Calculated properties

[r²SCAN+rVV10] PdInSb [F-43m]: ⟨γ⟩_Wulff = 0.821 J/m², percentage of total facet area from the dominant form in the equilibrium morphology = 37 %, flatness of the Wulff construction = 1, elongation of the equilibrium crystal habit = 1, equilibrium morphology sphericity = 0.97, ΔEf (5 nm particle) = -0.257 eV per atom
[r²SCAN] TiGa3 [Pm-3m]: ⟨γ⟩_Wulff = 0.418 J/m², flatness of the Wulff construction = 1, elongation of the equilibrium crystal habit = 1, ΔEf (5 nm particle) = -0.268 eV per atom
[r²SCAN+rVV10] La7Ir5 [C2/m]: ⟨γ⟩_Wulff = 0.848 J/m², percentage of total facet area from the dominant form in the equilibrium morphology = 40 %, flatness of the Wulff construction = 1.56, elongation of the equilibrium crystal habit = 1.23, equilibrium morphology sphericity = 0.86, ΔEf (5 nm particle) = -0.469 eV per atom
[r²SCAN+rVV10] MnPSe3 [R-3]: ⟨γ⟩_Wulff = 0.28 J/m², percentage of total facet area from the dominant form in the equilibrium morphology = 59 %, flatness of the Wulff construction = 3.16, elongation of the equilibrium crystal habit = 1, equilibrium morphology sphericity = 0.76, ΔEf (5 nm particle) = -0.438 eV per atom
[r²SCAN] NbV2C [P63/mmc]: ⟨γ⟩_Wulff = 2.593 J/m², percentage of total facet area from the dominant form in the equilibrium morphology = 31 %, flatness of the Wulff construction = 1.01, elongation of the equilibrium crystal habit = 1, equilibrium morphology sphericity = 0.95, ΔEf (5 nm particle) = -0.046 eV per atom
[GGA-PBEsol] Ni6Zn3In [P21/m]: ⟨γ⟩_Wulff = 1.74 J/m², percentage of total facet area from the dominant form in the equilibrium morphology = 32 %, flatness of the Wulff construction = 1.05, elongation of the equilibrium crystal habit = 1, equilibrium morphology sphericity = 0.93, ΔEf (5 nm particle) = -0.014 eV per atom
[r²SCAN] LaYCu3 [Cmcm]: ⟨γ⟩_Wulff = 0.91 J/m², percentage of total facet area from the dominant form in the equilibrium morphology = 37 %, flatness of the Wulff construction = 1.59, elongation of the equilibrium crystal habit = 1.1, equilibrium morphology sphericity = 0.88, ΔEf (5 nm particle) = -0.026 eV per atom
[r²SCAN+rVV10] CeNi2Ga [Pnma]: ⟨γ⟩_Wulff = 1.651 J/m², percentage of total facet area from the dominant form in the equilibrium morphology = 16 %, flatness of the Wulff construction = 1.01, elongation of the equilibrium crystal habit = 1.15, equilibrium morphology sphericity = 0.97, ΔEf (5 nm particle) = -0.265 eV per atom
[LDA] HfTa3C2 [P-3m1]: ⟨γ⟩_Wulff = 2.82 J/m², percentage of total facet area from the dominant form in the equilibrium morphology = 66 %, flatness of the Wulff construction = 1.089, elongation of the equilibrium crystal habit = 1, equilibrium morphology sphericity = 0.89, ΔEf (5 nm particle) = -0.312 eV per atom
[r²SCAN+rVV10] Sb3AsTe3 [R3m]: ⟨γ⟩_Wulff = 0.35 J/m², percentage of total facet area from the dominant form in the equilibrium morphology = 37 %, flatness of the Wulff construction = 1.8, elongation of the equilibrium crystal habit = 1, equilibrium morphology sphericity = 0.875, ΔEf (5 nm particle) = 0.025 eV per atom
[r²SCAN+rVV10] CsClF2 [R-3m]: ⟨γ⟩_Wulff = 0.27 J/m², percentage of total facet area from the dominant form in the equilibrium morphology = 48 %, flatness of the Wulff construction = 1, elongation of the equilibrium crystal habit = 1.32, equilibrium morphology sphericity = 0.93, ΔEf (5 nm particle) = -1.888 eV per atom
[r²SCAN] Ti4GaN2 [P63/mmc]: ⟨γ⟩_Wulff = 2.137 J/m², percentage of total facet area from the dominant form in the equilibrium morphology = 41 %, flatness of the Wulff construction = 1, elongation of the equilibrium crystal habit = 1.24, equilibrium morphology sphericity = 0.94, ΔEf (5 nm particle) = -1.154 eV per atom
[r²SCAN+rVV10] ordered HgTe0.75S0.25 [I-42m]: ⟨γ⟩_Wulff = 0.27 J/m², percentage of total facet area from the dominant form in the equilibrium morphology = 51 %, flatness of the Wulff construction = 1.17, elongation of the equilibrium crystal habit = 1, equilibrium morphology sphericity = 0.92, ΔEf (5 nm particle) = -0.091 eV per atom
[LDA] ZrGe [Pnma]: ⟨γ⟩_Wulff = 1.659 J/m², percentage of total facet area from the dominant form in the equilibrium morphology = 40 %, flatness of the Wulff construction = 1, elongation of the equilibrium crystal habit = 1.12, equilibrium morphology sphericity = 0.91, ΔEf (5 nm particle) = -0.669 eV per atom
[r²SCAN] double perovskite Sr2AlTaO6 [Fm-3m] (remark: with most of the surface rearranged): ⟨γ⟩_Wulff = 1.47 J/m², flatness of the Wulff construction = 1, elongation of the equilibrium crystal habit = 1, equilibrium morphology sphericity = 0.96, ΔEf (5 nm particle) = -3.237 eV per atom
[r²SCAN] MnNi4 [Cmmm]: ⟨γ⟩_Wulff = 2.31 J/m², flatness of the Wulff construction = 1.01, elongation of the equilibrium crystal habit = 1.01, equilibrium morphology sphericity = 0.94, ΔEf (5 nm particle) = 0.043 eV per atom